low-density amorphous InGaZnO<sub>4</sub> (5.24 g/cm³), O atom (bonded to 1 Ga and 2 Zn; 3.65 Å from the defect) at interstitial H (charge -1; as a hydroxyl; nearest metals Ga at 2.4 Å, Zn at 2.5 Å, Zn at 2.5 Å, In at 2.6 Å and In at 3.1 Å); r²SCAN (remark: such values missed their lab check; a learned potential made the glass; metals trap two of the electrons, and in HSE06 such forms are almost never as stable as charge +1; includes a lasting rearrangement of the glass); ¹⁷O quadrupole coupling constant (C_Q): 5.13 MHz; asymmetry η<sub>Q</sub> of the quadrupole coupling tensor: 0.66